First-principles data

| compound | functional | volume [Å³/atom] |
|---|---|---|
| wurtz-stannite Ag2CdSiS4 | MACE-MPA-0+D3(BJ) (machine-learned potential) | 22.0 |